Calculated properties

α-cristobalite SiO2(101) with 4.9 single silanols per nm², O atom (in C3MnO3; bonded to C; one of 3 alike) of the adsorbed product of the step O-H* + Mn(MeCp)(CO)3 → O-Mn(CO)3* + MeCpH, coverage 0.61 per nm² by HSE06 ΔSCF on r²SCAN+rVV10 geometries (remark: not checked against measurements; the product may have lower forms) => core-level O 1s binding-energy shift (relative to O bonded to C in gaseous Mn(MeCp)(CO)3) 0.34 eV
amorphous Ga-Zn-O with Ga:Zn = 1:5, O atom (neighbours Ga at 1.81 Å (which has 4 O), Zn at 1.87 Å (4 O), Zn at 1.91 Å (4 O); 3.98 Å from the defect) at an O vacancy holding one H (charge +1; as H on metal; the missing O was bonded to 4 Zn; nearest metals Zn at 1.6 Å, Zn at 2.0 Å, Zn at 2.1 Å, Zn at 2.9 Å and Zn at 3.5 Å) by HSE06 ΔSCF on r²SCAN geometries (remark: not checked against measurements; a learned potential made the glass; without the cell's charged background, about 0.2 eV higher per unit of positive charge) => core-level O 1s binding-energy shift (relative to its element's mean in the defect-free film) -0.06 eV
SiO$_{2}$/strained-Si$_{0.5}$Ge$_{0.5}$(001) (in-plane lattice constant of Si), O atom (bonded to 3 Si at 1.76 to 1.87 Å; 2.6 Å from the defect's centre; 1.6 Å into the Si0.5Ge0.5 from the interface) at interstitial H (charge +1; 0.4 Å into the amorphous SiO2 from the interface) in a stack by HSE06 ΔSCF (remark: atoms' shifts narrowly missed their lab check; one small model of the interface; the alloy is an ordered stand-in; includes a wider rearrangement of the stack; includes this model's interface dipole) => core-level O 1s binding-energy shift (relative to the mean line inside the amorphous SiO2 without the defect) 0.50 eV
amorphous In-Zn-O with In:Zn = 1:1, O atom (neighbours Zn at 1.92 Å (which has 4 O), Zn at 2.00 Å (5 O), In at 2.09 Å (5 O), Zn at 2.16 Å (6 O)), defect-free, quenched sample 6 by HSE06 ΔSCF on r²SCAN geometries (remark: not checked against measurements; a learned potential made the glass) => core-level O 1s binding-energy shift (relative to its element's mean in the defect-free film) -0.23 eV
amorphous Ga-Zn-O with Ga:Zn = 5:1, O atom (of a hydroxyl; neighbours Ga at 1.89 Å (which has 4 O), Ga at 1.89 Å (3 O); H at 0.973 Å; 0.97 Å from the defect) at an O vacancy holding two H (charge +2; as one H on metal and a hydroxyl; the missing O was bonded to 3 Ga; nearest metals Ga at 1.8 Å, Ga at 2.0 Å, Ga at 2.2 Å, Ga at 3.1 Å and Zn at 3.6 Å) by HSE06 ΔSCF on r²SCAN geometries (remark: a learned potential made the glass; without the cell's charged background, about 0.2 eV higher per unit of positive charge) => core-level O 1s binding-energy shift (relative to its element's mean in the defect-free film) 2.14 eV
amorphous HfO$_{2}$ on an amorphous In$_{2}$O$_{3}$ substrate, O atom (bonded to 2 In at 2.06 to 2.10 Å and 1 Hf at 2.17 Å; 4.1 Å from the defect's centre; 1.4 Å into the amorphous In2O3 from the interface) at Al on In's site with added H (charge +1; 1.0 Å into the amorphous HfO2 from the interface) in a stack by HSE06 ΔSCF (remark: atoms' shifts narrowly missed their lab check; one small model of the interface) => core-level O 1s binding-energy shift (relative to the mean line inside the amorphous In2O3 without the defect) 0.01 eV
hafnium zirconate (HfZrO$_{4}$) [Pc], H$_{\mathrm{i}}$-Ti$_{\mathrm{Hf}}$ pair, polar orthorhombic phase, Hf and Zr in alternate (001) planes, charge +1, atom: O with 1 H at 0.97 Å, 1 Ti at 2.12 Å, 1 Hf at 2.29 Å and 1 Zr at 2.39 Å, 1.0 Å from the defect by PBEsol ΔSCF on r²SCAN geometries (remark: such values missed their lab check) => core-level O 1s binding-energy shift (relative to the same site in the perfect crystal) 2.04 eV, core-level O 1s binding-energy shift (relative to the mean over O's sites in the perfect crystal) 1.81 eV
bare θ-TaN(0001), ending in Ta, O atom (in CH2O; bonded to H and C, and to Ta of the surface) of reacted HCOOH (split into CH2O (on Ta) and O (on Ta)), coverage 1.12 per nm² by RPBE ΔSCF on r²SCAN+rVV10 geometries (remark: not checked against measurements; the surface is metastable, as it has a lower form; other products may be lower) => core-level O 1s binding-energy shift (relative to O bonded to H and C in gaseous HCOOH, after adding the adsorbate-free surface's work function) -3.03 eV
bare (-111) surface of monoclinic HfO$_{2}$, O atom (in C2F3O2; bonded to C, and to Hf of the surface; one of 2 alike) of reacted CF3COOH (split into C2F3O2 (on Hf) and H (on O)), coverage 0.76 per nm² by PBEsol ΔSCF on r²SCAN+rVV10 geometries (remark: not checked against measurements; other products may be lower) => core-level O 1s binding-energy shift (relative to O bonded to C in gaseous CF3COOH) -1.77 eV
amorphous In-Zn-O with In:Zn = 2:1, O atom (neighbours In at 2.04 Å (which has 6 O), In at 2.08 Å (5 O), In at 2.23 Å (3 O); 2.43 Å from the defect) at an O vacancy with one H 2.8 Å away (charge -1; as H on metal; the missing O was bonded to 3 In; the metals nearest to the vacant site are In at 1.4 Å, Zn at 2.0 Å, Zn at 2.4 Å, In at 2.5 Å and Zn at 3.2 Å) by r²SCAN ΔSCF (remark: not checked against measurements; a learned potential made the glass; the structure isn't a minimum in HSE06; it may ionize in a larger cell; metals trap two of the electrons, and in HSE06 such forms are almost never as stable as charge +1; without the cell's charged background, about 0.2 eV higher per unit of positive charge) => core-level O 1s binding-energy shift (relative to its element's mean in the defect-free film) -0.19 eV
amorphous In-Ga oxide (In:Ga = 1:5), O atom (neighbours Ga at 1.87 Å (which has 4 O), Ga at 1.93 Å (4 O), Ga at 1.95 Å (5 O); 2.26 Å from the defect) at an O vacancy (charge 0; the missing O was bonded to 1 In and 2 Ga; nearest metals Ga at 1.6 Å, Ga at 2.1 Å, In at 2.2 Å, Ga at 3.0 Å and Ga at 3.3 Å) by r²SCAN ΔSCF (remark: not checked against measurements; a learned potential made the glass) => core-level O 1s binding-energy shift (relative to its element's mean in the defect-free film) 0.39 eV
zircon-type ZrSiO$_{4}$, Y$_{\mathrm{Zr}}$, charge -1, atom: O with 1 Si at 1.61 Å, 1 Zr at 2.19 Å and 1 Y at 2.23 Å, 2.2 Å from the defect by PBEsol ΔSCF on r²SCAN geometries (remark: such values missed their lab check) => core-level O 1s binding-energy shift (relative to the perfect crystal) -0.57 eV